- As dangling bond (backed by two Ga and one Al) with S in place of the As near the interface of Al2O3 on As-terminated GaAs(001), 1.0 Å inside GaAs from interface 2, where its bottom As-terminated (001) surface meets Al2O3: HSE06 hybrid DFT (remark: one site in one model; shallow levels aren't counted; the carrier is trapped on other atoms nearby) stable charge with the Fermi level at the VBM of GaAs 2 e, stable charge with the Fermi level at the CBM of GaAs 0.00 e